Computed values

tetragonal AlHfTaO$_6$ (space group P4$_2$nm) by PBEsol => elastic-constant Debye temperature T$_D$ 563.0 K